Computed values

| Compound | Symmetry | System | measured | Method | Result |
|---|---|---|---|---|---|
| LaRh3Ga2 | P6/mmm | - | - | PBEsol | theoretical density 9.48 g/cm^3; Fermi-level density of states 0.57 per eV per atom |
| Li3B2O4F | C2/c, monoclinic | - | - | r2SCAN | theoretical density 2.42 g/cm^3; energy relative to competing phases 44 meV per atom; cohesive energy of the solid 5.58 eV per atom |
| KBeAlF6 | C2, monoclinic | - | - | r2SCAN+rVV10 | theoretical density 2.69 g/cm^3; energy relative to competing phases 59 meV per atom; cohesive energy of the solid 5.12 eV per atom |
| Tl3W2Cl9 | R3m, rhombohedral | - | - | r2SCAN+rVV10 | theoretical density 6.14 g/cm^3; energy relative to competing phases 36 meV per atom; cohesive energy of the solid 3.68 eV per atom |
| CaPtGa | Pnma, orthorhombic | - | - | r2SCAN+rVV10 | theoretical density 8.64 g/cm^3; energy relative to competing phases -27 meV per atom; cohesive energy of the solid 4.76 eV per atom; Fermi-level density of states 0.54 per eV per atom |
| Fe7Pt2Ga | Cmmm, orthorhombic | - | - | r2SCAN | theoretical density 10.91 g/cm^3; energy relative to competing phases 84 meV per atom; cohesive energy of the solid 4.84 eV per atom; Fermi-level density of states 0.63 per eV per atom |
| BiScO3 | R3c | - | - | r2SCAN+rVV10 | theoretical density 7.41 g/cm^3; energy relative to competing phases 20 meV per atom; cohesive energy of the solid 5.65 eV per atom |
| Nb2Rh4ZnGa | P4/mmm, tetragonal | - | - | r2SCAN | theoretical density 10.29 g/cm^3; energy relative to competing phases 82 meV per atom; cohesive energy of the solid 5.43 eV per atom; Fermi-level density of states 0.80 per eV per atom |
| NaMn2As2 | P4/nmm, tetragonal | - | - | r2SCAN | theoretical density 3.91 g/cm^3; energy relative to competing phases 126 meV per atom; cohesive energy of the solid 3.12 eV per atom; Fermi-level density of states 0.70 per eV per atom |
| Rb2PdI5 | Cmmm, orthorhombic | - | - | r2SCAN+rVV10 | theoretical density 4.55 g/cm^3; energy relative to competing phases 22 meV per atom; cohesive energy of the solid 2.62 eV per atom; Fermi-level density of states 0.16 per eV per atom |
| ZrF4 | I4/mmm, tetragonal | - | ZrF4 (C2/c): density = 4.5 g/cm³, cohesive energy = 5.85 eV per atom (heats of formation) | r2SCAN+rVV10 | theoretical density 4.22 g/cm^3; cohesive energy of the solid 5.85 eV per atom |
| Cs2LiMnO4 | Cmc21, orthorhombic | - | - | r2SCAN+U | theoretical density 4.39 g/cm^3; energy relative to competing phases -6 meV per atom |
| (N2S3)(AsF6)2 | C2, monoclinic | - | - | r2SCAN+D4 | theoretical density 3.04 g/cm^3; energy relative to competing phases 104 meV per atom |
| EuHgGeSe4 | Ama2, orthorhombic | - | density = 6.606 g/cm³ (orthorhombic, calculated from X-ray cell) | r2SCAN+rVV10 | theoretical density 6.54 g/cm^3; energy relative to competing phases -10 meV per atom; cohesive energy of the solid 3.47 eV per atom |
| ThTe2I2 | C2/m, monoclinic | - | - | r2SCAN+rVV10 | theoretical density 6.14 g/cm^3; energy relative to competing phases -10 meV per atom; cohesive energy of the solid 4.04 eV per atom |
| double perovskite LiLa2NbO6 | - | - | - | PBE | theoretical density 5.95 g/cm^3; energy relative to competing phases 16 meV per atom; cohesive energy of the solid 6.63 eV per atom |
| NiF3 | P212121, orthorhombic | - | - | r2SCAN+U | theoretical density 4.70 g/cm^3; energy relative to competing phases 45 meV per atom |
| TbFeSi2 | Cmcm, orthorhombic | NM calculation | - | PBE | theoretical density 6.76 g/cm^3; Fermi-level density of states 0.97 per eV per atom |
| Cu4NbS4Cl | C2 | - | - | r2SCAN+rVV10 | theoretical density 4.33 g/cm^3; energy relative to competing phases 1 meV per atom |
| Sr2CoAlO5 | Cc, monoclinic | - | - | r2SCAN | theoretical density 4.82 g/cm^3; cohesive energy of the solid 5.58 eV per atom |
| HoScS3 | R32, rhombohedral | - | - | r2SCAN+rVV10 | theoretical density 4.46 g/cm^3; energy relative to competing phases 46 meV per atom |
| Ba2MnPtO6 | P-6m2, hexagonal | - | - | r2SCAN+U | theoretical density 7.11 g/cm^3; energy relative to competing phases 19 meV per atom |
| UMoO4 | P2/c | - | - | r2SCAN+rVV10 | theoretical density 8.51 g/cm^3; energy relative to competing phases 120 meV per atom; cohesive energy of the solid 6.71 eV per atom |
| YMnB | P4/nmm, tetragonal | - | - | r2SCAN+rVV10 | theoretical density 5.17 g/cm^3; energy relative to competing phases 51 meV per atom; cohesive energy of the solid 5.03 eV per atom; Fermi-level density of states 0.54 per eV per atom |